DFT results

We ran r²SCAN+rVV10 on the reaction [C2H3O2]* + Mo(C6H6)2 → [C2H3O2]Mo(C6H6)* + C6H6 at a full inhibitor layer of acetic acid (bound by AcOH + NH2* → C2H3O2* + NH3; 4.3 per nm²), less one molecule per cell, on NH$_{2}$/NH-terminated amorphous Si$_{3}$N$_{4}$ (4.3 NH$_{2}$/nm², 4.3 NH/nm²) (1.16 nm² supercell) (remark: not checked against measurements; a structure isn't fully relaxed; from a constrained structure, not a true saddle; its edge-sharing tetrahedra may be unusually reactive; one patch of a glass that a learned potential made; the slab has a lower form; the true top may be higher) and found that its transition-state energy (relative to the separated reactants) is -0.12 eV. We ran r²SCAN on r²SCAN+rVV10 geometries on the reaction Si-O + H2O → Si-OH + H-O of one molecule with one Si-O bond in low-density amorphous SiO$_{2}$ (for one 1.63 Å Si–O bond chosen for its low-energy transition state, attacked Si coordinated by 4 O, leaving O by 2 Si, Si–O–Si angle 125°) (remark: barely checked against measurements; the glass is a bond-switching model; probably about 0.2 eV too low, to judge by coupled cluster on molecules) and found that its transition-state energy (relative to the free gas and the empty glass) is 0.56 eV and its activation barrier (from the molecule's lowest state beside the bond) is 0.95 eV. When the reaction Mo(PhEt)2 → C16H19Mo* + H* (by C-H scission; Mo(PhEt)2 = bis(ethylbenzene)molybdenum) at a full inhibitor layer of acetic acid (bound by AcOH → C2H3O2* + ½ H2; 7.4 per nm²) on clean (110) surface of tungsten (1.48 nm² supercell) is calculated with optB88-vdW//r²SCAN+rVV10 (remark: not checked against measurements; a structure isn't fully relaxed; from a constrained structure, not a true saddle; the inhibitors move aside, over an unknown barrier), the transition-state energy (relative to the separated reactants) is 4.41 eV, the activation barrier (from the adsorbed state) is 5.34 eV and the shift of the transition-state energy by the inhibitor (inhibited less uninhibited surface, each at its best site) is 7.30 eV. When the reaction MoO2Cl2 → MoO2Cl* + Cl* at a full inhibitor layer of N,N-dimethylaniline (bound by PhNMe2 → C8H10N* + ½ H2; 2.0 per nm²) on clean (110) surface of molybdenum (1.54 nm² supercell) is calculated with r²SCAN+rVV10 (remark: not checked against measurements; a higher saddle may lie on the way; from a constrained structure, not a true saddle), the transition-state energy (relative to the separated reactants) is -1.99 eV and the activation barrier (from the adsorbed state) is 1.22 eV. When the reaction Si-C + H2O → Si-OH + H-C of one molecule with one Si-C bond in SiBCN glass (H atomic fraction 8%, model stoichiometry Si$_{28}$B$_{24}$N$_{54}$C$_{8}$H$_{10}$) (mean from a sample of 3 typical bonds) is calculated with PBE0-D3(BJ) on r²SCAN+rVV10 geometries (remark: barely checked against measurements; the glass is a bond-switching model; this glass's gap and easiest reactions may be those of defects; probably about 0.2 eV too low, to judge by coupled cluster on molecules; many such bonds gave no path; at some sites the attacked bond doesn't fully break), the transition-state energy (relative to the free gas and the empty glass) is 2.79 eV and the activation barrier (from the molecule's lowest state beside the bond) is 1.87 eV. We ran optB88-vdW//r²SCAN+rVV10 on the reaction Hf(NMe2)4 → C8H23HfN4* + H* (by C-H scission; Hf(NMe2)4 = tetrakis(dimethylamido)hafnium) at a full inhibitor layer of benzotriazole (bound by benzotriazole → C6H5N3*; 1.9 per nm²) on clean (0001) surface of ruthenium (1.57 nm² supercell) (remark: not checked against measurements) and found that its transition-state energy (relative to the separated reactants) is -0.53 eV, its activation barrier (from the adsorbed state) is 0.77 eV, its shift of the transition-state energy by the inhibitor (inhibited less uninhibited surface, each at its best site) is 2.20 eV and its reaction energy (from the separated reactants to the adsorbed products) is -1.00 eV. We ran ωB97M-V//r²SCAN+rVV10 on the reaction O-H* + HfCp(NMe2)3 → O-Hf(C5H5)(NMe2)2* + HNMe2 (HfCp(NMe2)3 = (cyclopentadienyl)tris(dimethylamido)hafnium) at a full inhibitor layer of aniline (bound by aniline + OH* → C6H6N* + H2O; 4.2 per nm²) on amorphous HfO$_{2}$ with 6.7 OH/nm² (1.19 nm² supercell) (remark: not checked against measurements; a surface atom is drawn up, over an unknown barrier; an unconfirmed saddle; one patch of a glass that a learned potential made) and found that its transition-state energy (relative to the separated reactants) is 1.53 eV, its activation barrier (from the adsorbed state) is 2.37 eV and its shift of the transition-state energy by the inhibitor (inhibited less uninhibited surface, each at its best site) is 3.33 eV. When the reaction [C6H5S]* + Ru(tmm)(CO)3 → [C6H5S]Ru(tmm)(CO)2* + CO (Ru(tmm)(CO)3 = tricarbonyl(trimethylenemethane)ruthenium) at a full inhibitor layer of benzenethiol (bound by PhSH → C6H5S* + ½ H2; 2.8 per nm²), less one molecule per cell, on bare TiN(100) (1.78 nm² cell) is calculated with r²SCAN+rVV10 (remark: not checked against measurements; an unconfirmed saddle), the transition-state energy (relative to the separated reactants) is 0.65 eV. When the reaction [C4H10O3P]* + Ru(tmm)(CO)3 → [C4H10O3P]Ru(tmm)(CO)2* + CO (Ru(tmm)(CO)3 = tricarbonyl(trimethylenemethane)ruthenium) at a full inhibitor layer of butylphosphonic acid (bound by BuPO3H2 + OH* → PC4H10O3* + H2O; 3.4 per nm²), less one molecule per cell, on amorphous TiO$_{2}$ with 4.1 OH/nm² (1.46 nm² supercell) is calculated with optB88-vdW//r²SCAN+rVV10 (remark: not checked against measurements; a lower path may exist; a spectator ligand has slipped on or left its metal; from a constrained structure, not a true saddle; one patch of a glass that a learned potential made; the constraint may raise the top; the reference layer relaxed to a lower form; the true top may be higher), the transition-state energy (relative to the separated reactants) is 1.10 eV and the activation barrier (from the adsorbed state) is 1.80 eV. We ran rev-vdW-DF2//r²SCAN+rVV10 on the reaction Ru(EtCp)2 → C14H17Ru* + H* (by C-H scission; Ru(EtCp)2 = bis(ethylcyclopentadienyl)ruthenium) at a full inhibitor layer of 3-hexyne (bound by hexyne → C6H9* + ½ H2; 2.7 per nm²) on clean (111) surface of copper (1.48 nm² supercell) (remark: not checked against measurements; an unconfirmed saddle; the inhibitors move aside, over an unknown barrier) and found that its transition-state energy (relative to the separated reactants) is 1.32 eV, its activation barrier (from the adsorbed state) is 1.88 eV and its shift of the transition-state energy by the inhibitor (inhibited less uninhibited surface, each at its best site) is 0.98 eV. When the reaction Si-N + H2 → Si-H + H-N of one molecule with one Si-N bond in SiOCN glass (H atomic fraction 11%, model stoichiometry Si$_{40}$O$_{40}$N$_{18}$C$_{10}$H$_{14}$) (mean from a sample of 3 typical bonds) is calculated with r²SCAN+rVV10 (remark: barely checked against measurements; the glass is a bond-switching model; probably about 0.2 eV too low, to judge by coupled cluster on molecules; at some sites the attacked bond doesn't fully break; at some sites a higher saddle may lie on the way), the transition-state energy (relative to the free gas and the empty glass) is 2.62 eV and the activation barrier (from the molecule's lowest state beside the bond) is 1.72 eV. We ran optB88-vdW//r²SCAN+rVV10 on the reaction O-[C2H6ClSi]* + MoO2Cl2 → O-MoOCl2(O[C2H6ClSi])* at a full inhibitor layer of dichlorodimethylsilane (bound by SiMe2Cl2 + H* → SiC2H6Cl* + HCl; 3.6 per nm²), less one molecule per cell, on amorphous Al$_{2}$O$_{3}$ with 7.2 OH/nm² (1.11 nm² supercell) (remark: not checked against measurements; one patch of a glass that a learned potential made; the slab has a lower form) and found that its transition-state energy (relative to the separated reactants) is 0.14 eV, its activation barrier (from the adsorbed state) is 0.94 eV and its reaction energy (from the separated reactants to the adsorbed products) is -1.16 eV. We ran PBE0-D3(BJ) on r²SCAN+rVV10 geometries on the reaction Si-C + NH3 → Si-NH2 + H-C of one molecule with one Si-C bond in organosilicate glass (SiCOH) with 25% of its bridges as Si-CH$_{2}$-Si (Si$_{32}$C$_{16}$O$_{48}$H$_{32}$ model) (attack on Si bonded to 1 O and 3 C, cleaving one 1.88 Å bond to C that carries 2 H and 2 Si, at 103°, 112° and 120° to that bond, site chosen for low TS energy) (remark: barely checked against measurements; the glass is a bond-switching model; probably about 0.2 eV too low, to judge by coupled cluster on molecules) and found that its transition-state energy (relative to the free gas and the empty glass) is 1.54 eV and its activation barrier (from the molecule's lowest state beside the bond) is 0.74 eV. When the reaction O-H* + HfCp2Me2 → O-Hf(C5H5)Me2* + CpH (HfCp2Me2 = bis(cyclopentadienyl)dimethylhafnium) on monoclinic ZrO$_{2}$(-111), hydroxylated (4.5 bridging OH per nm²) (1.33 nm² supercell) is calculated with rev-vdW-DF2//r²SCAN+rVV10 (remark: r2SCAN+rVV10 missed its lab check on barriers; a lower path may exist), the transition-state energy (relative to the separated reactants) is -0.04 eV. When the reaction O-H* + Hf(NMe2)4 → O-Hf(NMe2)3* + HNMe2 (Hf(NMe2)4 = tetrakis(dimethylamido)hafnium) at a full inhibitor layer of bis(dimethylamino)dimethylsilane (bound by SiMe2(NMe2)2 + H* → SiC4H12N* + C2H7N; 1.4 per nm²) on Cu$_{2}$O(100) with 5.6×10¹⁴ cm⁻² bridging OH (copper native oxide model) (1.43 nm² supercell) is calculated with r²SCAN+rVV10 (remark: not checked against measurements; an unconfirmed saddle), the transition-state energy (relative to the separated reactants) is -0.64 eV and the activation barrier (from the adsorbed state) is 0.39 eV. We ran optB88-vdW//r²SCAN+rVV10 on the reaction O-H* + MoO2Cl2 → O-MoO2Cl* + HCl at a full inhibitor layer of aniline (bound by aniline + OH* → C6H6N* + H2O; 2.7 per nm²), less one molecule per cell, on amorphous MoO3 with 4.1 OH per nm² (a model of molybdenum's native oxide) (1.46 nm² cell) (remark: not checked against measurements; from a constrained structure, not a true saddle; one patch of a glass that a learned potential made) and found that its transition-state energy (relative to the separated reactants) is -0.20 eV and its shift of the transition-state energy by the inhibitor (inhibited less uninhibited surface, each at its best site) is -0.20 eV. When the reaction Si-O + NH3 → Si-NH2 + H-O of one molecule with one Si-O bond in Al$_{2}$SiO$_{5}$ in non-crystalline form (attack on Si in one SiO4 unit, breaking a representative 1.57 Å bond to the O that bridges 1 Si and 1 Al at 162°) is calculated with r²SCAN+rVV10 (remark: barely checked against measurements; a learned potential made the glass; other bonds change too; probably about 0.2 eV too low, to judge by coupled cluster on molecules; the search is unsure in glasses with a metal; the attacked bond doesn't fully break), the transition-state energy (relative to the free gas and the empty glass) is 2.01 eV. When the reaction Si-H* + Hf(MeCp)2Me2 → Si-Hf(MeCp)2Me* + CH4 (Hf(MeCp)2Me2 = dimethylbis(methylcyclopentadienyl)hafnium) on Si(100)-(2×1), with one H on each dimer atom (1.18 nm² cell) is calculated with rev-vdW-DF2//r²SCAN+rVV10 (remark: r2SCAN+rVV10 missed its lab check on barriers), the transition-state energy (relative to the separated reactants) is 0.38 eV. When the reaction Si-O + H2O → Si-OH + H-O of one molecule with one Si-O bond in methyl-terminated OSG (SiCOH) with Me/Si = 1.0 (Si$_{22}$C$_{22}$O$_{33}$H$_{66}$ cell) (at one Si–O–Si linkage of 152°, 1.62 Å breaking bond selected for a low-energy saddle point, target Si bonded to 3 O and 1 C, leaving O to 2 Si) is calculated with r²SCAN+rVV10 (remark: barely checked against measurements; the glass is a bond-switching model; probably about 0.2 eV too low, to judge by coupled cluster on molecules), the transition-state energy (relative to the free gas and the empty glass) is 0.97 eV and the activation barrier (from the molecule's lowest state beside the bond) is 1.27 eV. We ran PBE0-D3(BJ) on r²SCAN+rVV10 geometries on the reaction Hf-O + H2O → Hf-OH + H-O of one molecule with one Hf-O bond in amorphous HfSiO4 (at one 2.24 Å bond picked as typical, with the attacked Hf bonded to 6 O, and the leaving O to 1 Si and 2 Hf at angles of 104° and 127° to the bond) (remark: barely checked against measurements; a learned potential made the glass; other bonds change too; probably about 0.2 eV too low, to judge by coupled cluster on molecules; the search is unsure in glasses with a metal; the attacked bond doesn't fully break) and found that its transition-state energy (relative to the free gas and the empty glass) is 0.40 eV.